Computed values

Within r2SCAN, an O atom (neighbours Ga at 1.86 Å (which has 4 O), Ga at 1.93 Å (4 O), Ga at 1.94 Å (4 O); 2.1 Å from the defect) at an O vacancy (charge +2; the missing O was bonded to 3 Ga; nearest metals Ga at 2.0 Å, Ga at 2.2 Å, Ga at 2.3 Å, Ga at 3.2 Å and Ga at 3.9 Å) in a-InGaO (In:Ga = 1:5) (remark: such values missed their lab check; a learned potential made the glass) is found to have a ¹⁷O quadrupole coupling C_Q (eQV_zz/h) of 6.23 MHz and a η (EFG) of 0.46.
Within LAK on r²SCAN geometries, an O atom (bonded to 2 In and 1 Zn; 2.62 Å from the defect) at interstitial H (charge +1; as a hydroxyl; nearest metals In at 2.6 Å, In at 2.6 Å, Ga at 2.8 Å, Zn at 3.4 Å and In at 3.5 Å) in low-density a-InGaZnO4 (ρ = 4.75 g/cm³) (remark: such values missed their lab check; a learned potential made the glass) is found to have a ¹⁷O quadrupole coupling C_Q (eQV_zz/h) of 2.95 MHz.
An O atom (bonded to 3 In and 1 Zn at 2.11 to 2.18 Å) in amorphous In-Zn oxide (In:Zn = 1:2) (defect-free, quenched sample 1) was studied in r2SCAN (remark: such values missed their lab check; a learned potential made the glass; the sign means little, as η is near 1), where its ¹⁷O quadrupole coupling C_Q (eQV_zz/h) equals 2.15 MHz and its η (EFG) equals 0.93.
An O atom (bonded to 3 In; 2.92 Å from the defect) (the lower in coupling of 2 such) at interstitial H (charge -1; as H on metal; nearest metals In at 1.8 Å, In at 2.6 Å, In at 2.7 Å, In at 3.0 Å and In at 3.1 Å) in a-InZnO (In:Zn = 5:1) was studied in LAK on r²SCAN geometries (remark: such values missed their lab check; a learned potential made the glass; usually not the lowest form at this charge), where its ¹⁷O quadrupole coupling C_Q (eQV_zz/h) equals -4.02 MHz.
Within HSE06 on r²SCAN geometries, an O atom (bonded to 3 In and 1 Zn at 2.10 to 2.20 Å) in In-Ga-Zn oxide (amorphous, 10:1:1 metal atomic ratio) (undefected host, quenched structure no. 1) (remark: such values missed their lab check; a learned potential made the glass) is found to have a ¹⁷O quadrupole coupling C_Q (eQV_zz/h) of -2.07 MHz.
An O atom (bonded to 3 In and 1 Zn; 2.61 Å from the defect) at an O vacancy holding one H (charge -1; as H on metal; the missing O was bonded to 2 In, 1 Ga and 1 Zn; nearest metals Zn at 1.8 Å, In at 1.8 Å, Zn at 2.5 Å, In at 2.7 Å and In at 3.5 Å) in In-Ga-Zn oxide (amorphous, 4:1:1 metal atomic ratio) was studied in r2SCAN (remark: such values missed their lab check; a learned potential made the glass; it may ionize in a larger cell; metals trap two of the electrons, and in HSE06 such forms are almost never as stable as charge +1), where its ¹⁷O quadrupole coupling C_Q (eQV_zz/h) equals 2.38 MHz and its η (EFG) equals 0.34.
An O atom (bonded to 1 In and 3 Zn; 3.01 Å from the defect) at an O vacancy (charge 0; the missing O was bonded to 2 In and 1 Zn; nearest metals Zn at 1.6 Å, In at 1.9 Å, In at 2.3 Å, Zn at 2.7 Å and Zn at 3.1 Å) in a-InZnO (In:Zn = 1:3) was studied in HSE06 on r²SCAN geometries (remark: such values missed their lab check; a learned potential made the glass; it may ionize in a larger cell; the sign means little, as η is near 1), where its ¹⁷O quadrupole coupling C_Q (eQV_zz/h) equals -2.27 MHz.
An O atom (bonded to 3 Ga; 2.72 Å from the defect) at an O vacancy holding one H (charge +1; as H on metal; the missing O was bonded to 3 Ga; nearest metals Ga at 1.7 Å, Ga at 1.9 Å, Ga at 2.1 Å, Ga at 3.3 Å and Ga at 3.4 Å) in amorphous Ga2O3 was studied in LAK on r²SCAN geometries (remark: such values missed their lab check; a learned potential made the glass), where its ¹⁷O quadrupole coupling C_Q (eQV_zz/h) equals 3.70 MHz.